DFT results

Compound; Space group; Case; Theory; Long-wavelength refractive index (IPA); Independent-particle birefringence Δn in the long-wavelength limit
monoclinic CuMn7Si13; #9; gap: own, wavelength: 2000, thickness: 500; r²SCAN with independent particles and r²SCAN's gap, at long wavelengths; 5.06; 0.370
orthorhombic AcLuS3; #62; gap: HSE06, wavelength: 589, thickness: 500; PBEsol with independent particles and HSE06's gap, at long wavelengths; 2.69; 0.037
orthorhombic BrOSc; #59; gap: own, wavelength: 589, thickness: 500; r²SCAN+D4 with independent particles and r²SCAN+D4's gap, at long wavelengths; 2.01; 0.194
GaAlSb2; P3m1; gap: own, wavelength: 589, thickness: 500; r²SCAN with independent particles and r²SCAN's gap, at long wavelengths; 3.52; 0.012